First-principles data

Q: What does PBEsol on HSE06 geometries give for the W_Hf–H_i center in monoclinic hafnium oxide (charge +1, spin 1, about C1 symmetry, nucleus: Hf with 7 O at 2.04 to 2.25 Å, 3.36 Å from the atom with the most spin, the higher in isotropic coupling's size of 2 such) (remark: hardly checked against measurements for such a metal; the isotropic part lacks core polarization)?
A: The isotropic ¹⁷⁷Hf hyperfine coupling a is 11.9 MHz and the axial ¹⁷⁷Hf hyperfine coupling b (A∥ = a + 2b) is 0.39 MHz.